Compound; Case; Theory; Remark; Segregation energy from a substitutional site in bulk RuAl (negative if bound) [eV]
substitutional Ti on the Ru site at the Σ3 (111)[1-10] symmetric tilt grain boundary of CsCl-type RuAl; one Ru atom replaced by solute per 0.62 nm² of GB, 2.6 Å from the boundary plane; DFT (r2SCAN); not checked against measurements; -0.39